CoReP (Pnma) by WC -> electronic DOS in a window of about ±0.4 eV centered on the Fermi energy 0.815 states/eV per atom
SnSi₉Ge₂ (Fmm2) by PET-MAD-S 1.6 (machine-learned potential) -> G_Hill 39.33 GPa, polycrystalline Young's modulus (Hill) 100.1 GPa, highest zone-center phonon frequency of the computed cell 481.3 cm-1, energy of mixing ΔE_mix (reference states: SnSi₃ and Si₃Ge, both in space group Fmm2) 4.296 meV per atom, Hill-averaged Poisson ratio 0.273, empirically estimated Vickers hardness 5.938 GPa
hafnium titanate (P2/c) by HSE06 hybrid DFT -> computed band gap 4.35 eV [measured: HfTiO4 (orthorhombic, Pbcn): optical gap 3.42 eV (film, annealed, indirect allowed transition, XPS Hf:Ti 0.38:0.62, optical absorption)]
WTaS₃Se (P3m1), Sb_S defect (site 3 of 6), Sb doping level: 16.7% by LDA (VWN) -> electronic DOS in a window of about ±0.4 eV centered on the Fermi energy 0.306 states/eV per atom
galena (lead sulphide), V_S⁰ defect, Pb-rich case, periodic cell with 32 atoms by r2SCAN+rVV10 (remark: doubtful: it includes the strain energy of another functional's geometry) -> E_form 1.05 eV
TiTlCsF₆ (P3m1) by HSE06 hybrid DFT (remark: doubtful: it includes the strain energy of another functional's geometry) -> energy of mixing ΔE_mix (reference states: Tl₂TiF₆ and Cs₂TiF₆, both in space group P3̄m1) 0.525 meV per atom
D019 MgCd3 (P63/mmc), (0001) surface, 7.5 Å film by DFT (PBE) -> electronic DOS in a window of about ±0.2 eV centered on the Fermi energy 0.474 states/eV per atom
Co₂AgNaO₄ (P1̄) by r2SCAN meta-GGA -> volume per atom 9.9 Å3/atom
C15 V₂Ta, Vac_Ta⁰ defect, 24-atom simulation cell by DFT (PBEsol) (remark: doubtful) -> electronic DOS in a window of about ±0.4 eV centered on the Fermi energy 1.210 states/eV per atom
Zn₅Cd₂MgO₈ (P3m1), Fe_Zn defect (site 2 of 5), substituted fraction x = 1/15 by DFT (PBEsol) -> length of lattice vector a 3.301 Å, unit-cell parameter c 21.61 Å, ⟨dNN⟩ (dopant site, 4-fold coordination) 1.913 Å, relative variation of the volume per atom -0.173 %
MoTi₃Si₂C₆ (C2), (100)-oriented surface, film thickness 14.5 Å by r2SCAN meta-GGA -> WF 3.85 eV
Hf₂P₃I₃ (Pm), nanosheet, 1 ML by PBE+D3(BJ) (remark: doubtful: differences from other cells or methods may come from unequal k-meshes, smearings or other settings) -> electronic DOS in a window of about ±0.2 eV centered on the Fermi energy 0.229 states/eV per atom
Ga3AlAs2PSb (Pm) by DFT (PBEsol) (remark: doubtful) -> hole effective mass (harmonic mean over directions) 0.291 m0
ZnHgMg₂Te₄ (R3m), (112̄0)-oriented surface, film thickness 11.4 Å by PET-MAD-S 1.6 (machine-learned potential) -> E_surf 0.31 J m-2
lanthanum lutetium oxide (P2₁/m) by RPBE -> CBM effective mass 1.50 m0
alpha-tin(II) sulfide by MACE-MPA-0 (machine-learned potential) (remark: doubtful: it includes the strain energy of another functional's geometry) -> formation energy per atom -0.45 eV per atom [measured: formation enthalpy -0.5182 eV/atom (298 K)]